Calculated properties

We ran r2SCAN meta-GGA on Lu2PdSi3 (C2221) and found that its calculated E<sub>gap</sub> is 0.00 eV.